First-principles data

Q: What does WC give for LiTaRuSn (F-43m)?
A: The hole mass (harmonic mean over directions) is 0.624 m_e.

Task: estimate the DFT-LDA result for hexagonal Sc₃Pd₂Ga₃Si (P-62m, #189) (using the Sc₃Pd₂Al₃Si cell parameters) (remark: doubtful).
Answer: density of states within about 0.2 eV of the Fermi level 0.381 states/eV per atom

Task: estimate the r²SCAN result for monoclinic Cu₂HgIn₂SeS₄ (Cm, #8).
Answer: density 5.567 g/cm³, mean distance to the nearest neighbour 2.371 Å, lattice constant a 20.86 Å, lattice constant b 4.009 Å, lattice constant c 5.657 Å and β of the conventional cell 105.5 °

Q: What does HSE give for monoclinic Ba₂Ag₂S₂Se (C2/m, #12) (-1.5% (001) biaxial strain)?
A: The volume is 28.4 Å³ per atom.